r2SCAN ΔSCF on r2SCAN+rVV10 geometries gives a surface Cu atom (bonded to O, and to Br of the adsorbate; 0.6 Å below the adsorbate-free surface's top heavy atom) beside reacted HBr (split into Br (on Cu) and H (on O)) on bare Cu2O(111) (coverage 0.81 per nm²) (remark: its lab check passed, but had no case like this; another termination may be more stable; the surface is metastable, as it has a lower form; includes a rearrangement of the slab; other products may be lower; less sure for a transition metal in a compound) a Cu 2p3/2 binding energy shift relative to the substrate peak of 0.22 eV, an initial-state component of the Cu 2p3/2 binding energy shift with respect to the substrate line of -0.16 eV and a final-state (screening) contribution to the Cu 2p3/2 binding energy shift from the substrate line of 0.38 eV.